DFT results

We ran r²SCAN on Ga2Ni4ZrY (P-6m2) and found that its real part of the dielectric function at 633 nm is -0.34 and its dielectric loss factor ε″ at 633 nm wavelength is 15.

When Sc6Ga2Al (Immm) is calculated with r²SCAN, the Sc 3d partial density of states at the Fermi level per eV per Sc atom is 0.62, the Ga 4s partial density of states at the Fermi level per eV per Ga atom is 0.008, the Ga 4p partial density of states at the Fermi level per eV per Ga atom is 0.18 and the Al 3p partial density of states at the Fermi level per eV per Al atom is 0.077.